DFT results

crystal & symmetry & case & theory & remark & result \\
\hline
Pd3AsSe & C2/m & - & DFT (PBEsol) & - & lattice constant a 15.48 Å; lattice constant b 3.515 Å; lattice constant c 6.452 Å; density 9.029 g/cm³; mean distance to the nearest neighbour 2.451 Å; β of the conventional cell 97.35 ° \\
tetragonal Pb10Mg2Te5Se6S & I4mm, No. 107 & - & r2SCAN meta-GGA & - & electron effective mass 0.16 electron masses \\
triclinic Ba2LaRuO6 & P-1, No. 2 & N dopant on an O site (N_O) (site 3 of 3), substitution level 1/24 & HISS & not the ground state & computed widest gap near the Fermi level 2.695 eV; computed gap between filled and empty levels 2.695 eV; net spin moment of the cell 9 μB; largest spin moment on one atom 1.969 μB \\
(101)-oriented tetragonal PdAuIn4 surface & P4/mmm, No. 123 & 11.1 Å thick layer & r2SCAN meta-GGA & - & mean distance to the nearest neighbour 2.773 Å; distance between the film's outermost nuclei 9.381 Å; shortest distance between two atoms 2.750 Å \\
(10-10)-oriented trigonal Ba3Se2Po surface & P-3m1, No. 164 & 16.4 Å thick layer & HISS+SOC & - & computed smallest direct gap 1.804 eV \\
(110)-oriented tetragonal Pb5SSe4 surface & I4/m, No. 87 & 13.6 Å thick layer & r2SCAN meta-GGA & - & surface energy 0.31 J/m² \\
monoclinic Al2Ga3NP4 & C2, No. 5 & - & r2SCAN meta-GGA & doubtful & electron effective mass 0.33 electron masses \\
Sr2TlInI6 & R3 & neutral Sr vacancy (site 2 of 2), 30-atom cell, from the pure elements & HSE06 hybrid DFT & - & formation energy 5.34 eV \\
monoclinic Ga6NAs4Sb & Cm, No. 8 & - & HSE06 hybrid DFT & - & density of states within about 0.4 eV of the Fermi level 0.058 states/eV per atom \\
SrAuZn2Sn & I4mm & neutral Sr vacancy, 25-atom cell, from the pure elements & MS1 & doubtful: it includes the strain energy of another functional's geometry & formation energy 3.38 eV \\
monoclinic Hg2Zn3Se3Te2 & Cm, No. 8 & - & r2SCAN meta-GGA & - & volume 27.5 Å³ per atom \\
tetragonal AgGa2AsSe2 & I-4m2, No. 119 & - & r²SCAN+D4 & - & formation energy -0.48 eV per atom \\
NbFePd14 & P4/mmm & neutral Fe-on-Pd antisite (site 4 of 5), 32-atom cell & r²SCAN+rVV10 & - & density of states within about 0.4 eV of the Fermi level 0.815 states/eV per atom; spin polarisation near the Fermi level -14.93 %; net spin moment of the cell 12.58 μB; largest spin moment on one atom 3.561 μB \\
In3Ga2As4Sb & Cm & neutral Ga-on-In antisite (site 2 of 3), 30-atom cell, from the pure elements & DFT (PBEsol) & - & formation energy -0.13 eV \\
(100)-oriented orthorhombic YCo2AlC surface & Cmcm, No. 63 & 3.8 Å thick layer & r2SCAN meta-GGA & - & surface energy 2.04 J/m² \\
monoclinic YHSe2 & P21/m, No. 11 & nanosheet, 1L & vdW-DF2 & - & formation energy -1.25 eV per atom \\